Computed values

r²SCAN gives BaMg3Zn2 (space group No. 191) a plasma frequency ωp of 3.31 eV, an rms Fermi velocity ⟨v_F²⟩^(1/2) of 4.79 ×10⁵ m/s, a ρ0 × λ of 23.8 ×10⁻¹⁶ Ω m², a lowest plasma frequency ωp of 2.72 eV, a largest intraband plasma frequency of 4.24 eV and a ρ0λ along the best axis of 15.2 ×10⁻¹⁶ Ω m². r²SCAN gives BaCaCuGe3 (space group No. 69) a plasma frequency ωp of 1.73 eV, an rms Fermi velocity ⟨v_F²⟩^(1/2) of 4.34 ×10⁵ m/s, a ρ0 × λ of 73.2 ×10⁻¹⁶ Ω m², a lowest plasma frequency ωp of 1.43 eV, a largest intraband plasma frequency of 1.97 eV and a ρ0λ along the best axis of 55.7 ×10⁻¹⁶ Ω m². r²SCAN gives Co2AuZn3 (space group No. 65) a plasma frequency ωp of 5.81 eV, an rms Fermi velocity ⟨v_F²⟩^(1/2) of 8.69 ×10⁵ m/s, a ρ0 × λ of 14.4 ×10⁻¹⁶ Ω m², a lowest plasma frequency ωp of 5.54 eV, a largest intraband plasma frequency of 6.14 eV and a ρ0λ along the best axis of 14.0 ×10⁻¹⁶ Ω m². r²SCAN predicts that SrNi4Sn6 (space group No. 121) has a plasma frequency ωp of 3.75 eV, an rms Fermi velocity ⟨v_F²⟩^(1/2) of 4.51 ×10⁵ m/s, a ρ0 × λ of 17.0 ×10⁻¹⁶ Ω m², a lowest plasma frequency ωp of 3.46 eV, a largest intraband plasma frequency of 3.88 eV and a ρ0λ along the best axis of 16.0 ×10⁻¹⁶ Ω m². r²SCAN gives TaNbMn (space group No. 107) a plasma frequency ωp of 5.39 eV, an rms Fermi velocity ⟨v_F²⟩^(1/2) of 6.70 ×10⁵ m/s, a ρ0 × λ of 11.7 ×10⁻¹⁶ Ω m², a lowest plasma frequency ωp of 4.21 eV, a largest intraband plasma frequency of 5.90 eV and a ρ0λ along the best axis of 9.71 ×10⁻¹⁶ Ω m². r²SCAN predicts that Pt2AgB (space group R-3m) has a plasma frequency ωp of 4.95 eV, an rms Fermi velocity ⟨v_F²⟩^(1/2) of 7.16 ×10⁵ m/s, a ρ0 × λ of 16.2 ×10⁻¹⁶ Ω m², a lowest plasma frequency ωp of 4.90 eV, a largest intraband plasma frequency of 5.05 eV and a ρ0λ along the best axis of 15.0 ×10⁻¹⁶ Ω m². r²SCAN gives Y5RhPt2 (space group Pbam) a plasma frequency ωp of 2.41 eV, an rms Fermi velocity ⟨v_F²⟩^(1/2) of 2.76 ×10⁵ m/s, a ρ0 × λ of 25.9 ×10⁻¹⁶ Ω m², a lowest plasma frequency ωp of 2.02 eV, a largest intraband plasma frequency of 2.88 eV and a ρ0λ along the best axis of 19.0 ×10⁻¹⁶ Ω m². r²SCAN predicts that Ca2Ni3IrGe4 (space group No. 115) has a plasma frequency ωp of 4.32 eV, an rms Fermi velocity ⟨v_F²⟩^(1/2) of 5.51 ×10⁵ m/s, a ρ0 × λ of 15.2 ×10⁻¹⁶ Ω m², a lowest plasma frequency ωp of 2.51 eV, a largest intraband plasma frequency of 4.98 eV and a ρ0λ along the best axis of 11.2 ×10⁻¹⁶ Ω m². r²SCAN predicts that Ba2Au4InSi3 (space group No. 115) has a plasma frequency ωp of 4.93 eV, an rms Fermi velocity ⟨v_F²⟩^(1/2) of 7.03 ×10⁵ m/s, a ρ0 × λ of 14.6 ×10⁻¹⁶ Ω m², a lowest plasma frequency ωp of 4.28 eV, a largest intraband plasma frequency of 5.22 eV and a ρ0λ along the best axis of 12.8 ×10⁻¹⁶ Ω m². r²SCAN gives HfZr5Al3 (space group No. 193) a plasma frequency ωp of 3.56 eV, an rms Fermi velocity ⟨v_F²⟩^(1/2) of 3.55 ×10⁵ m/s, a ρ0 × λ of 14.4 ×10⁻¹⁶ Ω m², a lowest plasma frequency ωp of 3.06 eV, a largest intraband plasma frequency of 4.39 eV and a ρ0λ along the best axis of 9.82 ×10⁻¹⁶ Ω m². r²SCAN gives Hf2Pt9Ga (space group No. 123) a plasma frequency ωp of 2.78 eV, an rms Fermi velocity ⟨v_F²⟩^(1/2) of 3.71 ×10⁵ m/s, a ρ0 × λ of 26.5 ×10⁻¹⁶ Ω m², a lowest plasma frequency ωp of 2.52 eV, a largest intraband plasma frequency of 2.90 eV and a ρ0λ along the best axis of 24.3 ×10⁻¹⁶ Ω m². r²SCAN gives Ca2Pt3AgSn4 (space group No. 115) a plasma frequency ωp of 4.69 eV, an rms Fermi velocity ⟨v_F²⟩^(1/2) of 6.80 ×10⁵ m/s, a ρ0 × λ of 15.7 ×10⁻¹⁶ Ω m², a lowest plasma frequency ωp of 3.02 eV, a largest intraband plasma frequency of 5.33 eV and a ρ0λ along the best axis of 12.1 ×10⁻¹⁶ Ω m². r²SCAN predicts that cubic Laves phase LaIr2 has a plasma frequency ωp of 2.51 eV, an rms Fermi velocity ⟨v_F²⟩^(1/2) of 3.98 ×10⁵ m/s and a ρ0 × λ of 31.7 ×10⁻¹⁶ Ω m². r²SCAN gives YRhBC (space group No. 129) a plasma frequency ωp of 4.88 eV, an rms Fermi velocity ⟨v_F²⟩^(1/2) of 5.91 ×10⁵ m/s, a ρ0 × λ of 12.8 ×10⁻¹⁶ Ω m², a lowest plasma frequency ωp of 3.49 eV, a largest intraband plasma frequency of 5.44 eV and a ρ0λ along the best axis of 10.7 ×10⁻¹⁶ Ω m². r²SCAN predicts that TiNi4Ga (space group No. 12) has a plasma frequency ωp of 3.79 eV, an rms Fermi velocity ⟨v_F²⟩^(1/2) of 3.51 ×10⁵ m/s, a ρ0 × λ of 12.5 ×10⁻¹⁶ Ω m², a lowest plasma frequency ωp of 3.38 eV, a largest intraband plasma frequency of 4.16 eV and a ρ0λ along the best axis of 10.4 ×10⁻¹⁶ Ω m². r²SCAN predicts that Sr2Pd2In3 (space group No. 12) has a plasma frequency ωp of 3.79 eV, an rms Fermi velocity ⟨v_F²⟩^(1/2) of 5.48 ×10⁵ m/s, a ρ0 × λ of 21.3 ×10⁻¹⁶ Ω m², a lowest plasma frequency ωp of 2.90 eV, a largest intraband plasma frequency of 4.47 eV and a ρ0λ along the best axis of 16.7 ×10⁻¹⁶ Ω m². r²SCAN predicts that Mg3Pd2PtGa3 (space group No. 189) has a plasma frequency ωp of 4.94 eV, an rms Fermi velocity ⟨v_F²⟩^(1/2) of 7.84 ×10⁵ m/s, a ρ0 × λ of 16.7 ×10⁻¹⁶ Ω m², a lowest plasma frequency ωp of 4.61 eV, a largest intraband plasma frequency of 5.56 eV and a ρ0λ along the best axis of 13.1 ×10⁻¹⁶ Ω m². r²SCAN predicts that Ti6VTe2 (space group No. 189) has a plasma frequency ωp of 1.64 eV, an rms Fermi velocity ⟨v_F²⟩^(1/2) of 1.83 ×10⁵ m/s, a ρ0 × λ of 37.1 ×10⁻¹⁶ Ω m², a lowest plasma frequency ωp of 1.31 eV, a largest intraband plasma frequency of 2.14 eV and a ρ0λ along the best axis of 21.5 ×10⁻¹⁶ Ω m². r²SCAN gives SrAgGa2Si (space group Imm2) a plasma frequency ωp of 4.52 eV, an rms Fermi velocity ⟨v_F²⟩^(1/2) of 8.62 ×10⁵ m/s, a ρ0 × λ of 21.5 ×10⁻¹⁶ Ω m², a lowest plasma frequency ωp of 3.48 eV, a largest intraband plasma frequency of 5.24 eV and a ρ0λ along the best axis of 16.0 ×10⁻¹⁶ Ω m². r²SCAN predicts that AuSbTeO6 (space group P-31c) has a plasma frequency ωp of 1.12 eV, an rms Fermi velocity ⟨v_F²⟩^(1/2) of 2.22 ×10⁵ m/s, a ρ0 × λ of 129 ×10⁻¹⁶ Ω m², a lowest plasma frequency ωp of 1.10 eV, a largest intraband plasma frequency of 1.13 eV and a ρ0λ along the best axis of 118 ×10⁻¹⁶ Ω m². r²SCAN predicts that Pd8Zn3As2 (space group No. 65) has a plasma frequency ωp of 3.71 eV, an rms Fermi velocity ⟨v_F²⟩^(1/2) of 5.78 ×10⁵ m/s, a ρ0 × λ of 22.2 ×10⁻¹⁶ Ω m², a lowest plasma frequency ωp of 3.28 eV, a largest intraband plasma frequency of 4.14 eV and a ρ0λ along the best axis of 19.2 ×10⁻¹⁶ Ω m². r²SCAN predicts that MgMn2AuN (space group P4/mmm) has a plasma frequency ωp of 5.26 eV, an rms Fermi velocity ⟨v_F²⟩^(1/2) of 6.53 ×10⁵ m/s, a ρ0 × λ of 12.2 ×10⁻¹⁶ Ω m², a lowest plasma frequency ωp of 5.03 eV, a largest intraband plasma frequency of 5.69 eV and a ρ0λ along the best axis of 10.9 ×10⁻¹⁶ Ω m². r²SCAN predicts that Au4InSn12 (space group No. 204) has a plasma frequency ωp of 3.51 eV, an rms Fermi velocity ⟨v_F²⟩^(1/2) of 5.51 ×10⁵ m/s and a ρ0 × λ of 23.6 ×10⁻¹⁶ Ω m². r²SCAN predicts that ScMn4Si2 (space group Cmmm) has a plasma frequency ωp of 2.13 eV, an rms Fermi velocity ⟨v_F²⟩^(1/2) of 2.71 ×10⁵ m/s, a ρ0 × λ of 31.3 ×10⁻¹⁶ Ω m², a lowest plasma frequency ωp of 0.89 eV, a largest intraband plasma frequency of 2.74 eV and a ρ0λ along the best axis of 18.6 ×10⁻¹⁶ Ω m². r²SCAN gives ScPd2Si (space group No. 62) a plasma frequency ωp of 2.58 eV, an rms Fermi velocity ⟨v_F²⟩^(1/2) of 3.24 ×10⁵ m/s, a ρ0 × λ of 25.6 ×10⁻¹⁶ Ω m², a lowest plasma frequency ωp of 2.15 eV, a largest intraband plasma frequency of 3.16 eV and a ρ0λ along the best axis of 17.6 ×10⁻¹⁶ Ω m². r²SCAN predicts that ScHf2Ir4Zn (space group R-3m) has a plasma frequency ωp of 4.21 eV, an rms Fermi velocity ⟨v_F²⟩^(1/2) of 5.24 ×10⁵ m/s, a ρ0 × λ of 15.5 ×10⁻¹⁶ Ω m², a lowest plasma frequency ωp of 4.18 eV, a largest intraband plasma frequency of 4.26 eV and a ρ0λ along the best axis of 14.9 ×10⁻¹⁶ Ω m². r²SCAN predicts that LaNiCuIn5 (space group No. 44) has a plasma frequency ωp of 4.04 eV, an rms Fermi velocity ⟨v_F²⟩^(1/2) of 6.01 ×10⁵ m/s, a ρ0 × λ of 19.6 ×10⁻¹⁶ Ω m², a lowest plasma frequency ωp of 3.56 eV, a largest intraband plasma frequency of 4.58 eV and a ρ0λ along the best axis of 16.0 ×10⁻¹⁶ Ω m². r²SCAN predicts that YSc2Ru (space group No. 63) has a plasma frequency ωp of 2.18 eV, an rms Fermi velocity ⟨v_F²⟩^(1/2) of 2.17 ×10⁵ m/s, a ρ0 × λ of 24.5 ×10⁻¹⁶ Ω m², a lowest plasma frequency ωp of 1.69 eV, a largest intraband plasma frequency of 2.44 eV and a ρ0λ along the best axis of 20.8 ×10⁻¹⁶ Ω m². r²SCAN predicts that ZrBeSi (space group No. 194) has a plasma frequency ωp of 2.62 eV, an rms Fermi velocity ⟨v_F²⟩^(1/2) of 5.49 ×10⁵ m/s, a ρ0 × λ of 42.4 ×10⁻¹⁶ Ω m², a lowest plasma frequency ωp of 2.58 eV, a largest intraband plasma frequency of 2.70 eV and a ρ0λ along the best axis of 39.6 ×10⁻¹⁶ Ω m². r²SCAN predicts that NbIrAuZn (space group No. 99) has a plasma frequency ωp of 5.46 eV, an rms Fermi velocity ⟨v_F²⟩^(1/2) of 6.40 ×10⁵ m/s, a ρ0 × λ of 11.2 ×10⁻¹⁶ Ω m², a lowest plasma frequency ωp of 4.64 eV, a largest intraband plasma frequency of 5.83 eV and a ρ0λ along the best axis of 9.35 ×10⁻¹⁶ Ω m². r²SCAN predicts that LaAuSn2 (space group No. 71) has a plasma frequency ωp of 2.62 eV, an rms Fermi velocity ⟨v_F²⟩^(1/2) of 4.31 ×10⁵ m/s, a ρ0 × λ of 34.3 ×10⁻¹⁶ Ω m², a lowest plasma frequency ωp of 2.34 eV, a largest intraband plasma frequency of 2.82 eV and a ρ0λ along the best axis of 28.1 ×10⁻¹⁶ Ω m². r²SCAN predicts that Sc4NiAg3 (space group No. 123) has a plasma frequency ωp of 5.26 eV, an rms Fermi velocity ⟨v_F²⟩^(1/2) of 5.27 ×10⁵ m/s and a ρ0 × λ of 9.75 ×10⁻¹⁶ Ω m².